Simulation summary

## SrVO$_2$ [R$\bar{3}$m]
MS-B86bl results
remark: not the ground state
net spin moment: 0.75 μB/atom

## PbCd$_2$S$_3$ [Imm2]
DFT-r2SCAN results
cell length a: 4.223 Å
cell parameter along the b axis: 13.29 Å
length of lattice vector c: 6.070 Å
density ρ: 5.148 g cm⁻³
mean distance to the closest neighbouring atom: 2.587 Å
minimum first-shell coordination distance d$_{min}$ of S: 2.534 Å

## ZnIn$_3$AsS$_4$ [P1]
DFT-HSE06 results
lowest zone-center optical phonon frequency (negative if imaginary): 69.67 cm^-1

## Li$_2$CdSiSe$_2$Te$_2$ [C2]
DFT-PBEsol results
hole effective mass (harmonic mean over directions): 1.182 m0
Voigt–Reuss–Hill shear modulus: 12.76 GPa
E$_{VRH}$: 33.95 GPa
ν (Hill average): 0.331
polycrystalline longitudinal sound velocity: 3.351 km s⁻¹

## Ni$_3$O$_8$ [R$\bar{3}$]
DFT-r2SCAN results
remark: not the ground state
net spin moment: 0.36 μB/atom

## GePtS$_2$Se$_2$ [Imm2], on the lattice of SnPtS2Se2
DFT-HSE06 results
calculated min. direct gap: 1.114 eV

## LiNbO3-type magnesium metasilicate
N12 results
static ε$_r$: 13.3
measured: MgSiO3 (enstatite, Pbca): static permittivity 8.23 (natural mineral)

## Sr$_2$CoIrIn$_4$ [Amm2]
PBEsol+DMFT results
highest long-lived on-site d-electron moment in the paramagnetic (PM) phase: 0.536 μ_B
instantaneous d-shell moment (maximum over sites): 1.456 μ_B
effective mass enhancement: 1.399